Computed values

According to LAK on r2SCAN geometries, an O atom (bonded to 1 In, 1 Ga and 2 Zn; 3.90 Å from the defect) at interstitial H (charge +1; as a hydroxyl; nearest metals Zn at 2.4 Å, Zn at 2.6 Å, Zn at 2.9 Å, In at 2.9 Å and In at 3.4 Å) in amorphous In-Ga-Zn-O (In:Ga:Zn = 1:1:2) (remark: such values missed their lab check; a learned potential made the glass) has a NQCC C_Q for ¹⁷O of 2.54 MHz. At the PBE0-D3(BJ) on r2SCAN+rVV10 geometries level, the reaction Si-O + HCl → Si-Cl + H-O of one molecule with one Si-O bond in phosphosilicate glass with one P to eight Si (modelled as Si32P4O74) (at one 1.61 Å bond picked as typical, with the attacked Si bonded to 4 O, and the leaving O to 2 Si at an angle of 158° to the bond) (remark: not checked against measurements; the glass is a bond-switching model) shows a relative energy ΔE of the reactant complex (free gas + empty glass = 0) of -0.30 eV. According to r2SCAN+rVV10, MeSH adsorbed on bare RuAl(110) (coverage 1.00 per nm², intact) (remark: at best metastable, as a reacted form is lower in r2SCAN+rVV10) has a q$_{ads}$ (Bader, net) of -0.06 e and a ΔΦ of -0.89 eV. According to ωB97X-D3(BJ), the transition state of the gas-phase reaction MoO2Br2 + SiF(OH)(OSiH3)2 → MoO2(OSiF(OSiH3)2)Br + HBr (singlet path; second reactant: a molecular model of a silanol beside a fluoride; surface modeled: silica) has a distance between the Mo and Br atoms of the bond being broken of 2.85 Å, a breaking-bond Mo-Br MBO of 0.50, a distance between the H and O atoms of the bond being broken of 1.39 Å, a breaking-bond H-O MBO of 0.20, an interatomic distance R(Mo-O) of the incipient bond of 2.00 Å and a Mayer bond order of the forming Mo-O bond of 0.59. At the HISS level, Zn substituting for Hf near the a-HfO$_{2}$/a-InGaZn$_{4}$O$_{7}$ interface (1.0 Å into the amorphous HfO2 from interface 1, at a site bonded to 5 O) (remark: one site in one model; the same calculation in HSE06 missed its lab check) shows an effective correlation energy U_eff at charge state +1 of -0.38 eV, an effective correlation energy U_eff at charge state 0 of 0.88 eV and an effective correlation energy U_eff at charge state -1 of -0.59 eV. At the rev-vdW-DF2//r2SCAN+rVV10 level, the etch step (*Ge)SiF3 + F(g) → *Ge• + SiF4(g) (F• breaking the last Si-Ge back bond, from the Si side; once the site has reacted with 2 F2) on Si$_{0.5}$Ge$_{0.5}$(100)-(2×1) with one F per dimer atom (at a site where one Si atom starts bonded to F at 1.56, F at 1.59, F at 1.59, Ge at 2.36 Å, 1.22 nm² cell) (remark: r2SCAN+rVV10 missed its lab check on barriers; its electronic state is in doubt; no saddle was found; one random arrangement of the alloy; semilocal DFT tends to lower or remove radicals' barriers) shows an overall energy barrier, desorption included (largest energy rise from any state to any later state) of 0.41 eV. At the r2SCAN+rVV10 level, the reaction O-H* + Hf(NMe2)4 → O-Hf(NMe2)3* + HNMe2 (Hf(NMe2)4 = tetrakis(dimethylamido)hafnium) at a full inhibitor layer of 3-hexyne (bound by hexyne + H* → C6H11*; 2.5 per nm²) on a-HfO$_{2}$ with an OH site density of 6.7 sites/nm² (1.19 nm² cell) (remark: a surface atom is drawn up, over an unknown barrier; an unconfirmed saddle; one patch of a glass that a learned potential made) shows a transition-state H–N distance (reacting atoms) of 1.52 Å, a transition-state Hf–O distance (reacting atoms) of 2.35 Å, a transition-state O–H distance (reacting atoms) of 1.07 Å and a transition-state Hf–N distance (reacting atoms) of 2.18 Å. According to transition-state theory on ωB97M-V//r2SCAN+rVV10 with a CCSD(T) cluster correction, the reaction SiH4(g) + H* → SiH3* + H2(g) (exchange with a surface group; the molecule's Si atom gives one of its own H atoms to the leaving group, and takes the surface's) at a surface Si atom on H-covered Si(001)-2×1, strained by +1.5% in its plane (2.44 nm² cell) (remark: not checked against measurements) has a log rate (base 10, s⁻¹ per free site) with the gas at 1 Torr as the initial state, at 400 °C of -12.4, a log rate (base 10, s⁻¹ per free site) with the gas at 1 Torr as the initial state, at 600 °C of -8.2, a log rate (base 10, s⁻¹ per free site) with the gas at 1 Torr as the initial state, at 800 °C of -5.5, a log rate (base 10, s⁻¹ per free site) with the gas at 1 Torr as the initial state, at 1000 °C of -3.7, a log10 of the rate constant in s⁻¹ from the adsorbed state at 400 °C of -5.4 and a log10 of the rate constant in s⁻¹ from the adsorbed state at 600 °C of -1.0.